Simulation summary

Ru(cymene)(chd) adsorbed on Ru(10-15), chd: 1,3-cyclohexadiene, cymene: p-cymene | rev-vdW-DF2 | nearest-neighbour distance from adsorbate Ru to surface Ru: 2.51 Å | shortest adsorbate-to-substrate C–Ru bond distance: 2.12 Å | longest C-C bond length in the adsorbate: 1.54 Å | maximum Ru-C bond length within the adsorbate: 2.37 Å
RuO2 adsorbed on Ru/Si-terminated CsCl-type RuSi(110) | rev-vdW-DF2 (remark: the surface itself rearranges) | nearest-neighbour distance from adsorbate Ru to surface Ru: 2.34 Å | shortest adsorbate-to-substrate O–Si bond distance: 1.62 Å | adsorbate Ru–O bond length: 1.95 Å